DFT results

formula & space group & case & theory & remark & result \\
\hline
ordered In₀.₅Ga₀.₅As & - & Ga primary knock-on atom (PKA), CuAu-type ordered zincblende, As_4 first-neighbour shell, 144 atoms, T = 0 K, direction about 3° from [001] and 55° to the closest bond, passing 1.9 Å from the As atom 4.6 Å ahead & r2SCAN molecular dynamics & not checked against measurements; from the kinematics of one head-on collision with a free atom & minimum incident Xe ion energy to transfer the threshold displacement energy (any surviving defect) 15.1 eV; minimum incident electron energy to transfer the threshold displacement energy (any surviving defect) 329 keV \\
HfF₃ on Hf/N-terminated HfN(100) & - & - & rev-vdW-DF2 & this method missed its lab check & E_ads (negative if bound) -3.61 eV; formation energy relative to Hf(s), HF(g) and H₂(g) -6.83 eV \\
solid Fe(C17H29)(P5) (C17H29 has SMILES CC(C)(C)c1cc(C(C)(C)C)[c-](C(C)(C)C)c1) & - & molecular crystal, SG P21/c, 4 f.u./primitive cell & r2SCAN-D4//rev-vdW-DF2 & the same calculation in rev-vdW-DF2 missed its lab check on differences between like compounds & ΔE_sub (static, no vibrations) 117.1 kJ mol⁻¹; Δ_subH at 298 K (approximated by static Δ_subE − 2RT) 112.2 kJ mol⁻¹; D4 contribution to ΔE_sub (static) 85.7 kJ mol⁻¹ \\
reactant complex of the gas-phase reaction Hf(CH3CH(CH3)O)4 + SiH3NHSiH3 → Hf(CH3CH(CH3)O)3(N(SiH3)2) + CH3CH(CH3)OH & - & singlet; second reactant: a molecular model of an imide bridge; surface modeled: silicon nitride & ωB97X-D3(BJ) & - & entropy minus the summed entropies of the isolated reactants, all at 1 bar and 298 K -240.5 J/(mol K); sum of Hirshfeld charges on the atoms of the first reactant -0.07 e \\
borophosphosilicate glass with three B and two P to 14 Si (modelled as Si28B6P4O75) & - & reaction P-O + H2S → P-SH + H-O of one molecule with one P-O bond, at one 1.58 Å bond picked for a low transition state, with the attacked P bonded to 4 O, and the leaving O to 1 P and 1 Si at an angle of 131° to the bond & r2SCAN+rVV10 & the glass is a bond-switching model & ΔE_ZPE (free gas + empty glass → pre-reactive complex) 0.06 eV; zero-point contribution to the energy of reaction (referenced to the isolated molecule and pristine glass) 0.14 eV \\
alpha-aluminum(III) oxide & R3̄c & Mo_Al center, net spin moment: 2 μB for charge +1, 3 μB for charge 0 & DD-r2SCAN & such values missed their lab check & emission bandwidth at 0 K for electron capture by a center of charge +1 0.79 eV; emission FWHM at 0 K for hole capture in charge state 0 0.77 eV \\
amorphous In-Ga oxide (In:Ga = 2:1) & - & O atom (neighbours In at 2.08 Å (which has 6 O), In at 2.11 Å (6 O), In at 2.13 Å (5 O); 2.84 Å from the defect) at an O vacancy holding one H (charge -1; as H on metal; the missing O was bonded to 2 In and 1 Ga; nearest metals In at 1.9 Å, In at 2.0 Å, Ga at 2.8 Å, In at 3.4 Å and In at 3.4 Å) & r2SCAN meta-GGA & such values missed their lab check; a learned potential made the glass; it may ionize in a larger cell; metals trap two of the electrons, and in HSE06 such forms are almost never as stable as charge +1; includes a lasting rearrangement of the glass & ¹⁷O quadrupolar coupling constant C_Q 5.06 MHz; quadrupole asymmetry parameter η 0.34 \\
wurtzite ZnO & P63mc & Rh on Zn's site, charge +2, spin 1/2, about Cs symmetry, nucleus: O with 4 Zn at 1.94 to 1.98 Å, 4.95 Å from the atom with the most spin, mean of 2 alike & HSE06 hybrid DFT & - & ¹⁷O principal hyperfine coupling constant (smallest in magnitude) -1.70 MHz; principal component of A(¹⁷O) with the second-largest magnitude -1.71 MHz; principal component of A(¹⁷O) with the largest absolute value -5.74 MHz; A_iso^core(¹⁷O) 1.07 MHz \\
metallic silver & Fm3̄m & vacant Ag site at the coherent twin boundary lying on the (111) plane & r2SCAN (VASP) & not checked against measurements & E_seg at the site nearest the fault plane, negative for binding -0.001 eV \\
carbon & Fd3̄m & Ag_C center, net spin moment: 3 μB for charge 0, 2 μB for charge -1 & HISS & the spin is unsure; such values missed their lab check & vertical emission energy for recombination of a conduction band electron with the defect in charge state 0 2.14 eV; vertical absorption energy for exciting an electron from the defect at charge -1 to the conduction band 2.38 eV; vertical transition energy for radiative hole capture, initial charge state -1 3.63 eV; vertical photoionization energy for hole emission from charge state 0 3.88 eV \\
Ni adatom on free-standing monolayer GaTe & - & - & r2SCAN+rVV10 & the same atoms are lower as another defect; such values missed their lab check & (+/0) donor level above the valence band 0.12 eV; (+/0) donor level below the conduction band 1.73 eV; (+1/0) charge transition level relative to the vacuum level -5.42 eV; (0/−) acceptor level above the valence band 2.01 eV; (0/−) acceptor level below the conduction band -0.17 eV; (0/-1) charge transition level relative to the vacuum level -3.52 eV \\
transition state of the gas-phase abstraction Ni(tmeda)Cl2 + NH2 → Ni(CH3N(CH3)CH2CHN(CH3)CH3)Cl2 + NH3 & - & doublet path; tmeda: tetramethylethylenediamine & ωB97X-D3(BJ) & spin-contaminated & modulus of the imaginary frequency ω‡ 1057 cm-1; d(Ni–N) of the additional bond between the reactants 1.91 Å; Mayer bond order (MBO) of the additional Ni–N bond linking the reactants 0.58; sum of Hirshfeld charges on the atoms of the first reactant -0.09 e; net unpaired spin population on the atoms from the first reactant 0.50 \\